First-principles data

We ran rev-vdW-DF2 on r²SCAN+rVV10 geometries on one Ar atom in ordinary-density a-SiO2 constructed with a bond-switching algorithm (at one cell's bottleneck, in a ring of 7 Si and 7 O atoms, centred 2.33 Å from the nearest atom of the undisturbed glass, closest contact Ar to O 2.58 Å) (remark: the same calculation in r2SCAN+rVV10 missed its lab check on average over such films; the glass is a bond-switching model) and found that its Ea for permeation (highest transition state on the easiest route through the glass vs. the free gas) is 0.94 eV and its overall diffusion barrier along the optimal minimum-energy path (MEP) through the glass, referenced to the lowest-energy site is 1.15 eV.